Formula	Symmetry	Functional	Remark	Alloy formation enthalpy from the Cm parent compounds Ba₄Tl₃InAs₄ and Ba₄Tl₃InBi₄ [meV atom⁻¹]
Ba₄Tl₃InBi₃As	No. 8	DFT (LDA)	doubtful: it includes the strain energy of another functional's geometry	9.157